Simulation summary

monoclinic HfO2 (P21/c), Ca on Hf's site next to N on O's site, charge 0, spin 1/2, on the O site with 3 Hf at a mean 2.08 Å, about C1 symmetry | HSE06 | spin population summed over all Ca atoms: 0.03 electrons | spin population summed over all Hf atoms: 0.00 electrons | spin population summed over all N atoms: 0.72 electrons | spin population summed over all O atoms: 0.26 electrons